DFT results

Calculations on a 2D slab of NbSeSi [P4/nmm, tetragonal] (3L) with r2SCAN+D3(BJ) yield an energy of cleavage of 0.55 J/m^2.